When HCO adsorbed on Ru(0001) precovered with 11.8 O per nm² (1.02 nm² cell) is calculated with RPBE//rev-vdW-DF2 (remark: the same calculation in rev-vdW-DF2 missed its lab check on clean surfaces), the formation energy relative to CH4(g), H2O(g) and H2(g) is 2.78 eV.
When CN adsorbed on Ni-terminated δ-Ni2Si(100) (axes b < a < c) precovered with 8.6 SiCl per nm² (1.05 nm² cell) is calculated with optB88-vdW//rev-vdW-DF2 (remark: the same calculation in rev-vdW-DF2 missed its lab check on clean surfaces; the layer has a lower arrangement that the search missed), the formation energy relative to CH4(g), NH3(g) and H2(g) is 3.45 eV and the ΔE_ads relative to the clean surface (positive = weaker adsorption) is 1.56 eV.
When hfac adsorbed on Ir(100) (hfac: hexafluoroacetylacetonate) is calculated with optB88-vdW//rev-vdW-DF2 (remark: the same calculation in rev-vdW-DF2 missed its lab check), the formation energy with H2O(g), CH4(g), HF(g) and H2(g) as reference species is 7.58 eV.
When SiHCl2 on the Ni-precovered (7.8 atoms nm⁻²), Ni/Si-terminated NiSi(111) surface (in-plane cell area 1.16 nm²) is calculated with rev-vdW-DF2 (remark: this method missed its lab check on clean surfaces; an adsorbed state may be short-lived), the formation energy relative to HCl(g), SiH4(g) and H2(g) is -3.45 eV and the ΔE_ads relative to the clean surface (positive = weaker adsorption) is -0.79 eV.
We ran optB88-vdW//rev-vdW-DF2 on atomic Al adsorbed on Al-terminated θ-CuAl2(001) precovered with 8.2 F per nm² (1.83 nm² cell) (remark: the same calculation in rev-vdW-DF2 missed its lab check on clean surfaces; the surface itself rearranges; may include a further rebuilding of the surface) and found that its formation energy with respect to Al(s) is 0.45 eV.
When Ti(CH3)2Cp adsorbed on Si/Ti-terminated Ti5Si3(0001) is calculated with optB88-vdW//rev-vdW-DF2 (remark: the same calculation in rev-vdW-DF2 missed its lab check; the program warned about an electronic state), the ΔE_f (vs. Ti(s), CH4(g), H2(g)) is 3.46 eV.
We ran RPBE//rev-vdW-DF2 on adsorbed CH2CHC on the Al-terminated ZrAl3(110) slab in the D0₂₃ structure (remark: the same calculation in rev-vdW-DF2 missed its lab check) and found that its energy of formation from CH4(g) and H2(g) is 4.16 eV.
When cyclo-C(CH3)N(CH3)SiHN(CH3) adsorbed on Ni(111) is calculated with RPBE//rev-vdW-DF2 (remark: the same calculation in rev-vdW-DF2 missed its lab check; some starts fell apart, so it may be short-lived), the formation energy with CH4(g), NH3(g), SiH4(g) and H2(g) as reference species is 5.24 eV.
When Ga-on-As substitution close to the Al2O3/In0.5Ga0.5As(001) interface, In0.5Ga0.5As cation-terminated (7.9 Å into the In0.5Ga0.5As from interface 2, the lower cation-terminated (001) face of In0.5Ga0.5As against Al2O3, at a site bonded to 2 Ga + 2 In, Fermi level at the VBM of In0.5Ga0.5As, against α-Ga and grey As) is calculated with r²SCAN (remark: one site in one model; not converged with the cell's size; not checked against measurements), the E_f (q = +2) is 2.78 eV.
We ran rev-vdW-DF2 on adsorbed COOH on the rhodium (111) surface already bearing 1.9 methylcyclopentadienyl groups per square nanometer (in-plane cell area 1.57 nm²) (remark: this method missed its lab check on clean surfaces) and found that its formation energy relative to H2O(g), CH4(g) and H2(g) is 1.05 eV.
We ran HSE06 (relaxed in HSE06) on substitutional N on the O site in amorphous Ga-Zn-O (Ga:Zn = 5:1) (O site, originally CN = 3 with r(O–Ga) = 1.84, 1.86, 2.01 Å, E_C − E_F = 0, w.r.t. ½N2 and ½O2) (remark: a learned potential made the glass; not checked against measurements, and a related check on crystals missed; one site in one model; may include the glass's own relaxation; includes a lasting rearrangement of the glass) and found that its E_f (q = +1) is 6.53 eV.
We ran r2SCAN+rVV10//rev-vdW-DF2 on adsorbed CH3CCHCCH2 on Al-terminated Ni2Al3(10-11) (remark: the same calculation in rev-vdW-DF2 missed its lab check) and found that its energy of formation from CH4(g) and H2(g) is 4.83 eV.
When adsorbed SiClI on Si-terminated Mo5Si3(110) is calculated with optB88-vdW//rev-vdW-DF2 (remark: the same calculation in rev-vdW-DF2 missed its lab check), the formation energy with HCl(g), SiH4(g), HI(g) and H2(g) as reference species is -2.86 eV.
When Ir(Me-amd)(CO) adsorbed on Si-terminated IrSi(011) (axes b < a < c) precovered with 15.3 Si per nm² (1.57 nm² cell, Me-amd: N,N'-dimethylacetamidinate) is calculated with r2SCAN+rVV10//rev-vdW-DF2 (remark: the same calculation in rev-vdW-DF2 missed its lab check on clean surfaces; the surface itself rearranges; the layer is metastable), the E_form (ref. Ir(s), CH4(g), NH3(g), H2O(g), H2(g)) is 3.97 eV and the ΔE_ads relative to the clean surface (positive = weaker adsorption) is -0.51 eV.
We ran r²SCAN on near-interfacial oxygen vacancy in the HfSiO4/Si(001) system (5.6 Å into the amorphous HfSiO4 from interface 1, the upper (001) face of Si against HfSiO4, at a site bonded to 1 Hf + 1 Si, Fermi level at the VBM of Si, against O2 molecules) (remark: one site in one model; not converged with the cell's size; a lower structure may be missing; not checked against measurements) and found that its E_f (q = +2) is 6.70 eV.
We ran HSE on an N vacancy near the interface of Si3N4 on the polar faces of Al0.25Ga0.75N (5.9 Å into the Al0.25Ga0.75N from interface 2, the N face, (000-1), of Al0.25Ga0.75N against Si3N4, at a site bonded to 2 Al + 2 Ga, Fermi level at the VBM of Al0.25Ga0.75N, against N2 molecules) (remark: one site in one model; not checked against measurements) and found that its E_f (q = +1) is 1.62 eV, its E_f (q = 0) is 5.00 eV and its E_f (q = -1) is 8.58 eV.
When SiCl2N(CH3)2 adsorbed on Si-terminated HfSi(210) (axes b < c < a) is calculated with rev-vdW-DF2 (remark: this method missed its lab check; some starts fell apart, so it may be short-lived), the formation energy relative to CH4(g), NH3(g), SiH4(g), HCl(g) and H2(g) is -2.25 eV.
We ran HSE on oxygen vacancy in 1:2:1 amorphous In-Ga-Zn oxide (In:Ga:Zn cation ratio) (mean over 5 sites with 1 In + 1 Ga + 1 Zn around the O site, Fermi level at the conduction band minimum, against ½O2) (remark: a learned potential made the glass; not checked against measurements) and found that its E_f (q = +2) is 4.15 eV.
When interstitial H near the interface of Si3N4 on Si(111) (0.6 Å into the amorphous Si3N4 from interface 1, bonded to 1 N at charge +1, bonded to 1 Si at charge -1, Fermi level at the VBM of Si, against H2 molecules) is calculated with HISS (remark: one site in one model; not checked against measurements), the E_f (q = +1) is -0.62 eV and the E_f (q = -1) is 2.09 eV.
When CH3C(CH2)CH2 on Al/Cu-terminated η2-CuAl(001) (axis setting b < c < a) is calculated with rev-vdW-DF2 (remark: this method missed its lab check), the energy of formation from CH4(g) and H2(g) is 2.34 eV.
When O at an interstitial site in amorphous In-Ga-Zn oxide (In:Ga:Zn = 2:1:1 at. ratio) (at a site where it rests at charge 0 as a peroxide ion, with O bonded to Zn at 2.06 Å, In at 2.18 Å, In at 2.40 Å, and O bonded to In at 2.16 Å, In at 2.19 Å, Zn at 2.28 Å, Fermi level at the conduction band minimum, against ½O2) is calculated with r²SCAN (remark: a learned potential made the glass; not checked against measurements, and a related check on crystals missed; one site in one model; a lower form exists), the E_f (q = -2) is -0.55 eV.
When a missing O atom near the interface of noncrystalline SiO2 with the β-Ga2O3(010) surface (1.5 Å into the amorphous SiO2 from interface 1, at a site bonded to 2 Si, Fermi level at the VBM of β-Ga2O3, against O2 molecules) is calculated with HISS (remark: one site in one model; includes a wider rearrangement of the stack; not checked against measurements), the E_f (q = +2) is 0.49 eV and the E_f (q = +1) is 4.11 eV.
When F at an interstitial site in amorphous In-Ga-Zn oxide (In:Ga:Zn = 1:4:1 at. ratio) (site where it relaxes to a fluoride ion in the -1 charge state, F coordinated to two Ga (1.94, 2.19 Å) and one In (2.22 Å), Fermi level at the CBM, referenced to ½F2) is calculated with HSE (remark: a learned potential made the glass; not checked against measurements; one site in one model; includes a lasting rearrangement of the glass), the E_f (q = -1) is -3.11 eV.
We ran rev-vdW-DF2 on AlCp adsorbed on Al/Ru-terminated RuAl(110) (remark: this method missed its lab check; an adsorbate's ring lies on the surface, and has nearly left its metal) and found that its formation energy (against AlCp(g)) is -2.99 eV and its ΔE_f (vs. Al(s), CH4(g), H2(g)) is 3.73 eV.